First-principles data

H3PO4 + AlCl2(SbH2)(H2O) → P(O)(OH)2(OAlCl2(H2O)) + SbH3 in water, undissociated molecules at 1 mol/L in pure water, no explicit solvent; ωB97M-V/C-PCM//B3LYP-D4 (remark: checked against only a few measurements); Gibbs free energy of reaction at 25 °C: -120.2 kJ mol⁻¹
freestanding (112)-oriented tetragonal HfO2 (P42/nmc) thin film with a thickness of 8 cation layers, indexed on a 3.6 × 3.6 × 5.2 Å cell, with 1 H2O taken up on each face per 36 Å² cell; LDA on r2SCAN+rVV10 geometries (remark: the same calculation in r2SCAN+rVV10 missed its lab check; the bare film is only metastable; it may have no barrier to the lower form; only metastable); reaction energy per H2O taken up by the bare film (negative if exothermic): -2.636 eV
hydrogen-terminated Si0.5Ge0.5 (100)-(2×1) with singly capped dimer atoms, modified by adding 4.9 × 10¹⁴ cm⁻² of HF, recoil ejection of SiF3 from the surface, kick along the outward normal to the group SiF3 as a whole, which has 1 Si-Ge bond to the surface and whose Si lies 1.44 Å below the highest atom, 1.22 nm² cell at 0 K; r2SCAN+rVV10 on r2SCAN geometries (remark: not checked against measurements); unrelaxed removal energy of neutral SiF3 (all atoms fixed): 3.39 eV
substitutional V on the Ru site in amorphous Ru72B28, mean over sites; PBEsol on r2SCAN geometries (remark: not checked against measurements; a learned potential made the glass; sites were chosen for an easy hop of the host's atom); dopant–vacancy pair binding energy, adjacent Ru vacancy, positive if attractive: -0.01 eV; migration barrier into a neighboring Ru vacancy: 0.56 eV
amorphous In-Ga-Zn oxide (In:Ga:Zn = 3:1:1), Ga atom (bonded to 5 O; 3.36 Å from the defect) at an O vacancy holding two H (charge 0; as two H on metals; the missing O was bonded to 2 In and 1 Ga; nearest metals In at 1.8 Å, Ga at 2.0 Å, In at 2.9 Å, Zn at 3.1 Å and In at 3.3 Å); DFT-r2SCAN (remark: such values missed their lab check; a learned potential made the glass; includes a lasting rearrangement of the glass); ⁷¹Ga C_Q: -17.6 MHz; asymmetry parameter of the nuclear quadrupole interaction: 0.09
amorphous mixed oxide of indium, gallium and zinc in the atomic proportions 5:1:3, In atom (bonded to 5 O at 2.08 to 2.32 Å) (the lower in coupling of 2 such), defect-free, quenched sample 6; r2SCAN with semicore states (remark: such values missed their lab check, which had only other elements; a learned potential made the glass); ¹¹⁵In NQCC (C_Q): 257 MHz
wurtzite AlN in P63mc, Sr on Al's site, charge +2, spin 3/2, about Cs symmetry, nucleus: N with 4 Al at 1.85 to 1.91 Å, 2.78 Å from the atom with the most spin, mean of 2 alike; r2SCAN on HSE06 geometries (remark: the ground state is unsure; the sign means little, as η is near 1); ¹⁴N quadrupole coupling constant e²qQ/h: 0.12 MHz
decomposition of SiI3* into SiI2* and I* over the Mo/Si-terminated (110) facet of MoSi2 in its tetragonal phase; optB88-vdW//rev-vdW-DF2 (remark: not checked against measurements); reaction energy with each species adsorbed separately: -0.27 eV
gaseous Ir(CH3CH(CH3)O)Cl2; r2SCAN-D4//ωB97X-D3(BJ) (remark: strong spin-orbit coupling is left out); ΔEST (triplet minus singlet): 7.8 kJ mol⁻¹
extra Ni atom in hydrogenated amorphous silicon carbide (SiC:H) with 42% H, charge +2, Fermi level at mid-gap, mean over cells' lowest sites; PBEsol on r2SCAN geometries (remark: not checked against measurements; the glass is a bond-switching model); solution energy referenced to bulk Ni: 3.47 eV; solution energy referenced to the isolated Ni atom: -1.99 eV
reaction Ti(N(CH3)2)3(NH3)(Cp)* → Ti(N(CH3)2)3(Cp)* + NH3* on N/Ti-terminated TiN(100); optB88-vdW//rev-vdW-DF2 (remark: this method puts whole depositions too far uphill); reaction energy with each species adsorbed separately: -0.17 eV
V_O–H complex near the a-ZrO2/a-Al2O3 interface, 5.4 Å into the amorphous ZrO2 from interface 1; TASK (remark: one site in one model; a metastable level in HSE06; the passivant doesn't stay bonded at the defect; the same calculation in HSE06 missed its lab check); ε(+2/+1) − E_VBM, a-ZrO2: 1.18 eV
Si:Zn (Fd-3m, [Zn] = 7.7×10²⁰ cm⁻³, 1.56% of Si sites), periodic array of neutral dopants, at the undoped r2SCAN lattice; DFT-r2SCAN (remark: the same calculation in HSE06 missed its lab check); relative change in the optical effective mass due to spin-orbit coupling for the undoped host at the same hole density in the rigid-band approximation: 1 %
the reaction CH3CH2I* → CH3CHI* + H* on Ru(0001) precovered with 1.3 PhEt per nm², 1.59 nm² cell, PhEt: ethylbenzene; r2SCAN+rVV10//rev-vdW-DF2 (remark: not checked against measurements; an adsorbed state may be short-lived); reaction energy with each species adsorbed separately: 1.38 eV
β-Si3N4 in P63/m, interstitial Ag, charge -2, spin 1/2, about Cs symmetry; r2SCAN on HSE06 geometries (remark: this charge is never the stable one); N↑ − N↓ summed over all Ag atoms: 0.14 electrons; N↑ − N↓ summed over all N atoms: 0.36 electrons; N↑ − N↓ summed over all Si atoms: 0.51 electrons
Si–N bond-breaking reaction between H3PO4 and SiF3-NHSi(OH)3 (silicon nitride in the cluster approximation) under aqueous conditions, 3 further explicit waters, etchant at 1 mol/L, associative path; LC-ωPBE-D3(BJ)/SMD//B3LYP-D4 (remark: this method missed its lab check); ΔGRC relative to isolated reactants (T = 25 °C): 23.6 kJ mol⁻¹; G(first intermediate, adduct) − G(separated reactants) at 25 °C: -1.2 kJ mol⁻¹; Gibbs free energy of the second transition state (H transfer) relative to the separated reactants at 25 °C: 24.7 kJ mol⁻¹; ΔG of the second intermediate vs. separated reactants (adduct, 25 °C): -18.4 kJ mol⁻¹; Gibbs free energy of TS3 (Si-O bond formation) relative to the separated reactants at 25 °C: 5.8 kJ mol⁻¹; Gibbs free energy of the third intermediate (adduct) relative to the separated reactants at 25 °C: -33.9 kJ mol⁻¹
Si4O5N2/Si(001) interface, N dangling bond (backed by two Si) with O in place of the N (charge 0; 3.6 Å into the amorphous Si4O5N2 from the interface; nearest its centre are O at 0.0 Å, Si at 1.6 Å and Si at 1.6 Å) in a stack; PBEsol on HSE06 geometries (remark: atoms' shifts narrowly missed their lab check; one small model of the interface); initial-state contribution to the defect-induced O 1s binding-energy shift of an atom 3.6 Å from the defect's center: 0.04 eV; initial-state contribution to the defect-induced Si 2p binding-energy shift of an atom 3.7 Å from the defect's center: 0.03 eV
Al8SbAs7 in #216, Re_{Al}, an ordered alloy, on the 16e site with 3 As + 1 Sb neighbours at a mean 2.49 Å; r2SCAN with HSE06 band edges; minimum stable charge state: 0.00 e
amorphous Ta2O5 with an areal OH density of 4.7 groups/nm², reaction O-H* + O-Hf(NEtMe)3* → (O)2Hf(NEtMe)2* + HNEtMe (later ligand exchange; following O-H* + Hf(NEtMe)4 → O-Hf(NEtMe)3* + HNEtMe; the grafted Hf is bonded to one O and one OH of the surface), 1.27 nm² cell; rev-vdW-DF2//r2SCAN+rVV10 (remark: r2SCAN+rVV10 missed its lab check on barriers; may be largely strain; one patch of a glass that a learned potential made); barrier height with respect to an intermediate: 0.08 eV; activation energy of the reverse reaction starting from the adsorbed products: 1.15 eV; ΔE‡_overall, largest rise from any state to a subsequent one, desorption step included: 0.83 eV
2H-tungsten disulfide, V_{S}–Nb_{W} complex, 2H polytype, at the measured lattice, charge -1, atom: Nb with 5 S at 2.42 to 2.44 Å and 2 W at 3.05 Å, part of the defect; PBEsol ΔSCF on r2SCAN geometries (remark: such values missed their lab check, which had only other elements); ΔEB(Nb 3d) relative to Nb_W (q = -1): 0.04 eV
diamond cubic Si in Fd-3m, Te on Si's site next to Zn on Si's site, charge +1, spin 1/2, about Cs symmetry, nucleus: Si with 4 Si at 2.35 to 2.36 Å, 3.78 Å from the atom with the most spin, mean of 2 alike; DFT-HSE06 (remark: probably depends on the cell's size; the isotropic part lacks core polarization); weakest principal silicon-29 hyperfine coupling: -0.82 MHz; intermediate-magnitude principal value of the ²⁹Si hyperfine tensor: -0.87 MHz; ²⁹Si HF tensor principal value Aii (largest in magnitude): -7.98 MHz
underdense amorphous InGaZnO4 of density 5.24 g/cm³, O atom (bonded to 3 In; 3.97 Å from the defect) at an O vacancy with one H 2.5 Å away (charge -1; as H on metal; the missing O was bonded to 1 In and 2 Zn; the metals nearest to the vacant site are Zn at 1.2 Å, In at 1.9 Å, Zn at 2.8 Å, Ga at 3.1 Å and Ga at 3.4 Å); DFT-r2SCAN (remark: such values missed their lab check; a learned potential made the glass; metals trap two of the electrons, and in HSE06 such forms are almost never as stable as charge +1); NQCC C_Q for ¹⁷O: 4.31 MHz; asymmetry parameter of the nuclear quadrupole interaction: 0.37
oxidation of the Si–Ge bond in Si(GeH3)2(OH)-GeH3 (a cluster model of SiGe) by aqueous H2O2 in the presence of HCl, 3 further explicit waters, etchant at 1 mol/L, its parts already together, multistep oxidation; ωB97M-V/C-PCM//B3LYP-D4 (remark: this method missed its lab check; a structure keeps a stray imaginary mode; ωB97M-V's barriers for Ge and SiGe are far above those from measured etch rates); Gibbs energy of activation at 25 °C taken as the largest increase from the reactants or any preceding minimum: 101.9 kJ mol⁻¹; base-10 logarithm of the per-bond Eyring rate in s⁻¹ at 25 °C and a pre-associated etchant concentration of 1 mol L⁻¹: -5.1
Zn at the Mo(110)/β-Si3N4(0001) coincidence interface, one solute atom per 1.05 nm², matched at 15:2 surface cells, rotated by 19.5°, Si3N4 strained by 3.6% and 1.5%; RPBE (remark: not checked against measurements; an idealized interface, with no sites tried inside the Si3N4); E_seg,min (from a bulk Mo substitutional site, negative if bound): -0.65 eV